Computed values

When monoclinic ordered Mg₀.₅Zn₀.₅WO₄ [#3] is calculated with CHGNet 0.3.0 (machine-learned potential), the B0 is 111 GPa.

When Sn7S2Se2Te3 [C2/m] is calculated with PET-OMat-S (machine-learned potential), the B0 is 40 GPa.

When cubic AlAu₂Mg [#225] is calculated with DFT (PBEsol), the B0 is 116 GPa.

When trigonal Hf₄Si₂CN [#164] is calculated with HSE06 hybrid DFT, the B0 is 182 GPa.

We ran CHGNet 0.3.0 (machine-learned potential) on cubic cesium hexabromotellurate (Cs₂TeBr₆) [#225] (lattice fixed to that of Cs₂TeI₆) and found that its B0 is 7 GPa.

We ran r2SCAN+D3(BJ) on triclinic CH₇Ga₃O [#2] and found that its B0 is 5 GPa.

When orthorhombic ordered K₂MgSn₀.₅Si₀.₅ [#38] is calculated with r2SCAN meta-GGA, the B0 is 15 GPa.

When monoclinic AlRuO₄ [#14] is calculated with MACE-MPA-0 (machine-learned potential), the B0 is 176 GPa.

We ran SevenNet-l3i5 (machine-learned potential) on trigonal TiMgInCl₆ [#149] and found that its B0 is 17 GPa.

When CaCu2Al [R-3m] is calculated with SevenNet-l3i5 (machine-learned potential), the B0 is 57 GPa.

When NbC [P-6m2] is calculated with PET-MAD-S 1.6 (machine-learned potential), the B0 is 227 GPa. In the lab, NbC (Fm-3m) shows a bulk modulus of 307 GPa (initial value from lattice parameter compression, shock-based marker pressure scale, high-pressure X-ray diffraction).

When tetragonal Pt₉FeCr₂ [#123] is calculated with DFT (PBEsol), the B0 is 261 GPa.

We ran PET-OMat-S (machine-learned potential) on orthorhombic ordered Sr₀.₅Ca₀.₅PbTe₂ [#74] (Imma site ordering, fraction of unlike pairs = 62%) and found that its B0 is 36 GPa.

We ran DFT (PBEsol) on Sc2SbS [R-3m] and found that its B0 is 87 GPa.

When Ni5Cu2Al7 [Cmmm] is calculated with PET-OMat-S (machine-learned potential), the B0 is 146 GPa.

When rhombohedral Sn₂TiS₆ [#148] is calculated with rVV10, the B0 is 37 GPa.

When Cs2PdNiH6 [P-3m1] is calculated with HSE06 hybrid DFT, the B0 is 23 GPa.

When tetragonal Sn₂PbBaO₆ [#123] is calculated with MACE-MPA-0 (machine-learned potential), the B0 is 137 GPa.

We ran DFT (PBEsol) on trigonal TiTa₂SiC₄ [#156] and found that its B0 is 200 GPa.

When orthorhombic Al₆CuTi₂Pt₃ [#65] is calculated with EAM (force field) (remark: doubtful: it relaxed to a cell whose proportions differ from the given one's by over 8%), the B0 is 140 GPa.

We ran r2SCAN meta-GGA on tetragonal cadmium orthogermanate (Cd₂GeO₄) [#122] and found that its B0 is 84 GPa.

We ran EAM (force field) on tetragonal Ni₃Fe₄ [#139] (remark: doubtful: it relaxed to a cell whose proportions differ from the given one's by over 8%) and found that its B0 is 140 GPa.

When monoclinic C₆H₆N₂O₄Se [#9] is calculated with SevenNet-0+D3(BJ) (machine-learned potential), the B0 is 15 GPa.

We ran PET-OMat-S (machine-learned potential) on rhombohedral Hf₂Ti₃V₂N₇ [#160] and found that its B0 is 256 GPa.

We ran PET-OMat-S+D3(BJ) (machine-learned potential) on trigonal Cu₂Mg₂Sr₃As₄ [#164] and found that its B0 is 57 GPa.

When cubic Au₃Co [#221] is calculated with EAM (force field) (remark: not the ground state), the B0 is 180 GPa.

We ran PET-OMat-S+D3(BJ) (machine-learned potential) on trigonal ordered Hf₀.₆Zr₀.₄S₀.₂Se₁.₈ [#156] and found that its B0 is 40 GPa.

When tetragonal CuKH₃ [#139] (lattice fixed to that of KAuH₃) is calculated with PET-OMat-S (machine-learned potential), the B0 is 5 GPa.

We ran PET-OMat-S (machine-learned potential) on Pd2AuCuSn4 [P-3m1] (on the lattice of Co2AuCuSn4) and found that its B0 is 146 GPa.

When trigonal Cu₇Ni₂ [#162] is calculated with SevenNet-l3i5 (machine-learned potential), the B0 is 166 GPa.

When tetragonal ZnMo₈ [#139] is calculated with PET-OMat-S (machine-learned potential), the B0 is 216 GPa.

When trigonal MgTlSbBr₆ [#163] is calculated with PET-OMat-S (machine-learned potential), the B0 is 14 GPa.